First-principles data

Crystal	Space group	System	Method	Remark	Result	lab value
Ca2AuCuP2	P-6m2	biaxially strained by -1% in the (10-10) plane	hybrid DFT (HSE06)	-	lowest zone-center optical phonon frequency (negative if imaginary) 76.87 cm⁻¹	-
ZnGeO3	Pmma	-	hybrid DFT (HSE06)	-	calculated band-gap energy 2.92 eV	-
ZrPb2S5Se	P3m1	fixed ZrSn2S5Se cell	HISS	-	calculated band-gap energy 0.44 eV	-
CsTlInNbTe4	I222	-	DFT (r2SCAN)	-	mean high-frequency relative permittivity 7.864; directionally averaged long-wavelength refractive index 2.804	-
YAuAgIn	F-43m	-	DFT (r2SCAN)	-	average volume per atom 20.9 Å^3/atom	-
L12 Fe3Ge	-	-3% [111] uniaxial strain	DFT (PBEsol)	-	lowest zone-center optical phonon frequency (negative if imaginary) 175.0 cm⁻¹	-
Ge3S2Se4	P-3m1	-	rVV10	without LO-TO splitting	top zone-centre optical mode 329 cm⁻¹	-
Sr4Ti3O10	I4/mmm	+1% biaxial strain in the (001) plane	DFT (r2SCAN)	-	average volume per atom 12.8 Å^3/atom	-
ordered AlTe0.5Se0.5	R3m	fixed Ga2TeSe cell	GW (G₀W₀@r2SCAN)	-	calculated E_g (direct) 2.271 eV	-
NiAs-type PtSn	P63/mmc	-	MS-B86bl	-	calculated band-gap energy 0.00 eV	band gap = 0 eV (B8_1, a metal, no gap)
Sc3Ru2Ni	P4/mmm	-	hybrid DFT (HSE06)	-	average volume per atom 16.1 Å^3/atom	-
TaNbW3	I4mm	-	rMS-RPBEl	-	electronic DOS in a window of about ±0.2 eV centered on the Fermi energy 0.495 states/eV per atom	-
Hf2RuZn	P4/mmm	-	DFT (r2SCAN)	-	basal-plane resistivity due to electron-phonon scattering at 300 K 27.37 μΩ-cm; c-axis resistivity due to electron-phonon scattering at 300 K 21.00 μΩ-cm; electron-phonon coupling constant λ 0.193; electron mean free path at 300 K 11.97 nm	-
LiMgAs	F-43m	-	DFT (r2SCAN)	-	average volume per atom 19.5 Å^3/atom	-
CuAlSnSe4	I-4	biaxially strained by -2% in the (001) plane	hybrid DFT (HSE06)	-	average volume per atom 24.9 Å^3/atom	-
CaBiSbF8	Cm	-	r2SCAN+D3(BJ)	-	directional harmonic mean hole mass ⟨1/m_h*⟩⁻¹ 2.129 m_e	-
TaW2MoP4	Amm2	-	DFT (LDA)	-	electronic DOS in a window of about ±0.2 eV centered on the Fermi energy 0.377 states/eV per atom	-
ordered GaP0.25As0.25Sb0.5	Pmm2	-1.5% [010] uniaxial strain	SevenNet-0+D3(BJ) (machine-learned potential)	without LO-TO splitting	top zone-centre optical mode 321 cm⁻¹	-
Al2PBi	I-42d	-	DFT (r2SCAN)	-	a 5.912 angstrom; c-axis lattice parameter 11.67 angstrom; theoretical density 4.785 g/cc; mean nearest-neighbor separation 2.479 angstrom; shortest center-to-vertex distance in the Bi coordination polyhedron 2.720 angstrom; longest center-to-vertex distance in the Bi coordination polyhedron 2.720 angstrom	-
full-Heusler HfRh2Al	-	-	DFT (LDA)	-	lowest zone-center optical phonon frequency (negative if imaginary) 158.2 cm⁻¹	-
PdSe2Br6	P-1	external pressure of 4 GPa	rVV10	-	lowest zone-center optical phonon frequency (negative if imaginary) 47.43 cm⁻¹	-
AgTlTe	Pnma	biaxially strained by -0.8% in the (001) plane	hybrid DFT (HSE06)	-	longest center-to-vertex distance in the Te coordination polyhedron 3.101 angstrom; strain component in the direction normal to (001) 1.122 %	-
ZrWS4	P-6m2	-	rVV10	-	average volume per atom 20.4 Å^3/atom	-
CsKTiF6	P312	-	DFT (PBEsol)	without LO-TO splitting	top zone-centre optical mode 578 cm⁻¹	-
Ba2FeO3	Immm	-	DFT (r2SCAN)	doubtful	Hill shear modulus 38.47 GPa; E_Hill 100.7 GPa; isotropic Poisson ratio (VRH) 0.309; longitudinal sound speed in the polycrystalline material 4.825 km/s; aggregate shear-wave velocity V_S 2.535 km/s; Θ_D (elastic) 325.1 K	-
SrPdPt2O6	Cmmm	+4.5% biaxial strain in the (100) plane, other dimensions held	DFT (PBEsol)	-	electronic DOS in a window of about ±0.2 eV centered on the Fermi energy 0.344 states/eV per atom; total energy per atom referenced to zero strain 56.21 meV atom⁻¹; average in-plane stress (σ_xx + σ_yy)/2 (tensile > 0) 14.63 GPa	-
MgYIr2Ga2	P-3m1	biaxially strained by -2% in the (0001) plane	hybrid DFT (HSE06)	without LO-TO splitting	top zone-centre optical mode 337 cm⁻¹	-
LiHfIrGe	F-43m	shear strain of +4.5% between the [001] and [110] directions	PET-MAD-S 1.6 (machine-learned potential)	-	total energy per atom referenced to zero strain 8.143 meV atom⁻¹; stress in shear 3.853 GPa	-
ZnSb2S	R3m	-	GAM	-	directional harmonic mean hole mass ⟨1/m_h*⟩⁻¹ 0.246 m_e	-
Sr2Al2O5	C2/m	-	DFT (r2SCAN)	-	effective mass of electrons 0.39 m_e	-
TaTiN	P31m	-	hybrid DFT (HSE06)	-	calculated band-gap energy 0.00 eV	-
ordered ZnSe0.6Te0.4	Imm2	-	Stillinger-Weber (force field)	-	bulk modulus B_0 74 GPa	-